DFT results

We ran DFT-HSE06 on a defect pair of S at the C position and B at the C position in 4H-SiC (4H polytype, charge 0, spin 1/2, on the hexagonal site of C and the quasi-cubic site of C, about C1 symmetry, nucleus: Si with 4 C at 1.88 to 1.89 Å, 2.72 Å from the atom with the most spin) (remark: probably depends on the cell's size; rough, as it's sensitive to the k-mesh; the isotropic part lacks core polarization) and found that its Si-29 contact hyperfine constant is -31.1 MHz and its anisotropic ²⁹Si hyperfine constant b (A∥ = a + 2b) is -1.76 MHz.